First-principles data

According to RPBE//rev-vdW-DF2, *CNC(CH2)NC → *CH2CNC + *CN on Ru(0001) (CN precoverage 3.9 nm⁻²) (simulation cell of 1.02 nm² in the surface plane) (remark: not checked against measurements; the layer rearranges into a higher form than its reference, and a lower one may exist) has a reaction energy (each species adsorbed separately) of 0.56 eV.